At the r2SCAN+rVV10 level, Se8Ta3V [R-3m] shows a slope of ln(magnetic moment) vs. ln(volume) of 0.36 and an inverse volume compressibility of 31.9 GPa.

At the r²SCAN level, Ga4Yb [C2/m] shows an avg. Im ε_inter for λ from 800 to 2500 nm of 53.

According to r²SCAN, Cu2MgS4Ti [I-42m] has a S-site Vzz of 1.80 ×10²¹ V/m², a S quadrupolar asymmetry parameter ηQ of 0.95, a S quadrupolar coupling constant CQ (absolute value) of 3.02 MHz and a highest ν_NQR(S) of 1.72 MHz.

According to r2SCAN+rVV10, PS3Se [P21/c] has a volume of 26 Å³ per atom.